DFT results

Crystal	Space group	System	Method	Remark	Result
the gas-phase reaction TaBr4 → TaBr3 + Br	-	-	a collision-limit estimate on CCSD(T)//PBE0-D3(BJ)	not checked against measurements; a ground state's spin is unsure	log10 of an upper bound on the high-pressure rate constant in s⁻¹ at 200 °C -23.1; log10 of an upper bound on the high-pressure rate constant in s⁻¹ at 300 °C -16.0; log10 of an upper bound on the high-pressure rate constant in s⁻¹ at 400 °C -11.0
GaN (wurtzite), Lu content 8.33% of cation sites	-	(0001) thin film, 0% epitaxial strain, one Ga₄₄Lu₄N₄₈ SQS supercell, lowest unconstrained path found for ferroelectric switching of 48 f.u.	r²SCAN+rVV10	not checked against measurements	polarization switching barrier 107.6 meV per formula unit
HfO₂	No. 29	interstitial B diffusion, path: the lowest for long-range travel along one line, charge +3	DFT-r2SCAN	a rival form or path lies close; not checked against measurements	pressure derivative of the migration barrier, dE_m/dP -1.0 Å^3; strain derivative of the migration barrier for biaxial strain in the (001) plane (tensile positive) -5 meV/%; strain sensitivity of the diffusion (migration) barrier, ∂Em/∂ε, uniaxial stress along [100], tension positive -1 meV/%
gas-phase dissociative ionization e⁻ + GaH2(NHtBu) → GaH(NHtBu) + H⁺ + 2 e⁻	-	-	r²SCAN-D4//ωB97X-D3(BJ)	not checked against measurements	0 K thermochemical limit for the reaction 16.95 eV
(111) surface of silicon with one F atop every top-layer Si atom	-	etch step (*Si)2SiF2 + HF(g) → (*Si)SiF3 + *SiH (HF breaking the Si-Si back bond; once the site has reacted with 1 F2), 1.15 nm² supercell	r²SCAN+rVV10	an adsorbed atom starts beneath the surface; other bonds change too	ZPE correction to the reaction energy (separated reactants → product) 0.04 eV
reaction CuI* + Si(CH3)3* → Cu* + SiI(CH3)3* on Cu(111)	-	-	optB88-vdW//rev-vdW-DF2	the same calculation in rev-vdW-DF2 missed its lab check; close to its periodic image, so may depend on the cell's size; the saddle is only one stage's, and another may be higher; DFT didn't follow the whole path	activation energy relative to the separately adsorbed reactants 1.34 eV
Ag(111) with 3.5 F per nm² on its terrace	-	etch step *AgF + *F → AgF2(g) (the Ag is an adatom, and takes F from the terrace), 1.15 nm² cell	rev-vdW-DF2//r²SCAN+rVV10	not checked against measurements; a lower path may exist; the open-shell product is less sure	overall barrier including desorption (largest rise from any state to a later one) 3.15 eV
the reaction Mo(C6H6)(CO)* → Mo(C6H6)* + CO* on Mo(110) precovered with 8.0 O per nm²	-	1.12 nm² cell	harmonic transition-state theory on r²SCAN+rVV10//rev-vdW-DF2	the same calculation in rev-vdW-DF2 missed its lab check on clean surfaces' barriers; the barrier may be too high, as the path starts above the reactants' lowest state; the layer rearranges into a higher form than its reference, and a lower one may exist	log10 of the reverse rate constant in s⁻¹ at 300 °C, per site at unit coverages 6.3
InGaZnO₄ in a low-density amorphous state at 5.24 g/cm³	-	In atom (bonded to 5 O; 3.79 Å from the defect) at an O vacancy holding two H (charge 0; as two H on metals; the missing O was bonded to 1 In, 1 Ga and 1 Zn; nearest metals Ga at 1.7 Å, Zn at 1.8 Å, In at 2.7 Å, Zn at 2.8 Å and In at 3.5 Å)	DFT-r2SCAN	such values missed their lab check, which had only other elements; a learned potential made the glass	C_Q(¹¹⁵In) 265 MHz; EFG asymmetry parameter η 0.45
the Σ75 (7-51)[11-2] symmetric tilt grain boundary in CsCl-type NiAl	-	-	LAK + Landauer transport	the same calculation in r2SCAN missed its lab check on pure metals' clean boundaries; may depend on the cell's size	RA product 0.669 fΩ m²; electron reflection coefficient R (mean) 40.8 %; ballistic Landauer conductance per unit area 0.6103 ×10¹⁵ S/m²
Al(CH3CH(CH2)CH3)2(N(CH3)2) adsorbed on Al-terminated γ-TiAl(110)	-	-	rev-vdW-DF2	-	ΔZPE of adsorption 0.02 eV; net Bader charge of the adsorbate -0.61 e; work-function difference between the surface with and without the adsorbate, one adsorbate per 1.83 nm² -0.26 eV; highest-frequency harmonic mode of the adsorbate 3003 1/cm
a-InGaZnO (In:Ga:Zn = 1:1:2)	-	Zn atom (neighbours O at 1.90, 1.99, 2.02 and 2.31 Å; nearest metal Zn at 2.87 Å; 2.35 Å from the defect) at interstitial H (charge 0; as H on metal; nearest metals Zn at 1.7 Å, In at 2.2 Å, Zn at 2.4 Å, Zn at 2.6 Å and Zn at 3.2 Å)	HSE06 on r²SCAN geometries	a learned potential made the glass; the structure isn't a minimum in HSE06; this form is never the stable one in HSE06	s-channel spin population in the atom's projector augmented-wave sphere -0.002 electrons; p-electron spin moment of the atom within its PAW sphere -0.002 electrons; l = 2 spin population in the atom's PAW augmentation sphere 0.004 electrons
gaseous CrBr4	-	name: chromium tetrabromide	PBE0-D3(BJ)//ωB97X-D3(BJ)	not checked against measurements	vertical electron affinity 3.44 eV; EA_ad 4.06 eV; vertical detachment energy of the anion 4.52 eV
amorphous SiO₂ surface at a coverage of 4.1 OH per nm²	-	C atom (in C8H11O2Si; bonded to H and 2 C; one of 5 alike) of the adsorbed product of the step O-H* + SiPh(OMe)3 → O-SiPh(OMe)2* + MeOH, adsorbed at an areal density of 0.69/nm²	r²SCAN+rVV10	one small patch, and a learned potential made the glass; the surface is metastable, as it has a lower form; the product may have lower forms	C–H bond length 1.08 Å; C-C bond distance 1.39 Å; vertical distance above the highest heavy atom of the adsorbate-free surface -1.1 Å
gas-phase reaction e + IrI(CO)₃ → Ir(CO)₃ + I⁺ + 2e	-	-	ωB97M-V//ωB97X-D3(BJ)	not checked against measurements; includes a large, rough spin-orbit shift	0 K thermochemical limit for the reaction 13.29 eV
a-InGaZnO (In:Ga:Zn = 1:2:1)	-	O atom (bonded to 2 Ga and 1 Zn; 3.50 Å from the defect) at an O vacancy (charge +2; the missing O was bonded to 1 In and 2 Ga; nearest metals In at 1.8 Å, Ga at 2.1 Å, Ga at 2.9 Å, Zn at 3.2 Å and Ga at 3.3 Å)	DFT-r2SCAN	not checked against measurements; a learned potential made the glass; without the cell's charged background, about 0.2 eV higher per unit of positive charge; with the core hole its sign may differ	O 1s XPS binding energy shift (initial-state approximation) referenced to the mean of all O sites in the defect-free film 0.04 eV; O 1s BE shift (initial state only, same atom, defective minus pristine) 0.07 eV
MoSi2	I4/mmm	Pt migration by the interstitial mechanism	RPBE on r²SCAN geometries	not checked against measurements	in-plane migration barrier, (001) plane 3.11 eV; upper bound on the 3D migration barrier 3.69 eV
two H at a single O vacancy site in amorphous In Ga Zn oxide with In, Ga and Zn in the atomic ratio 4:2:3	-	-	DD-PBE0	a learned potential made the glass; not checked against measurements; in r2SCAN it would probably ionise first at some sites; a larger cell would probably lower r2SCAN's barrier at some sites	standard deviation across sites of the minimum single-step activation energy for 2 M–H → M–H + OH (M = metal, q = 0) 0.45 eV
bare (110) surface of rutile TiO₂	-	surface O atom (bonded to 2 Ti, and to Hf of the adsorbate; level with the adsorbate-free surface's top heavy atom; one of 2 alike) beside the adsorbed product of the step Hf(NMe2)4 → Hf(NMe2)3* + NMe2*, adsorbed at an areal density of 0.87/nm²	PBEsol ΔSCF on r²SCAN+rVV10 geometries	its lab check passed, but had no case like this; the product may have lower forms	binding energy Eb of the oxygen 1s level with respect to the vacuum level of the surface without adsorbates (calibrated to one measured line) 535.82 eV; O 1s chemical shift referenced to the substrate's own O 1s line -0.30 eV
gas-phase reaction Al(CH3CH(CH3)O)(CH3)2 + Si(OH)(CH3)(OSiH3)2 → Al(OSi(CH3)(OSiH3)2)(CH3)2 + CH3CH(CH3)OH	-	second reactant: a molecular model of a silanol beside a methyl; surface modeled: a low-k organosilicate	ωB97X-D3(BJ)	-	newly formed H–O bond distance in product 2 0.96 Å; MBO(H–O) for the new bond in the second product 0.98
Be + K system (two neutral atoms in free space)	-	lowest electronic state found, head-on collision, vs. center-of-mass energy	scalar-relativistic r²SCAN	not checked against measurements	r_min(E = 1 eV) 2.223 Å; r_min(E = 3 eV) 1.811 Å; r_min(E = 10 eV) 1.304 Å; r_min(E = 30 eV) 1.004 Å; r_min(E = 100 eV) 0.705 Å; r_min(E = 300 eV) 0.457 Å
CH₃Cl on Al-terminated θ-CuAl₂(001)	-	-	optB88-vdW//rev-vdW-DF2	the same calculation in rev-vdW-DF2 missed its lab check	Ead (negative = bound) -0.36 eV; formation energy relative to CH₄(g), HCl(g) and H₂(g) 0.47 eV
a-InGaZnO (In:Ga:Zn = 1:3:6)	-	Ga atom (bonded to 4 O; 2.83 Å from the defect) at interstitial H (charge -1; as a hydroxyl; nearest metals Zn at 2.5 Å, Zn at 2.6 Å, Zn at 2.7 Å, Ga at 2.8 Å and Ga at 2.8 Å)	HSE06 on r²SCAN geometries	such values missed their lab check; a learned potential made the glass; metals trap two of the electrons, and in HSE06 such forms are almost never as stable as charge +1	⁷¹Ga QCC (C_Q) 11.8 MHz
a-InGaZnO (In:Ga:Zn = 3:1:1)	-	In atom (bonded to 5 O at 2.03 to 2.30 Å), no defects, quench #4	DFT-r2SCAN	such values missed their lab check, which had only other elements; a learned potential made the glass	C_Q(¹¹⁵In) -200 MHz; EFG asymmetry parameter η 0.45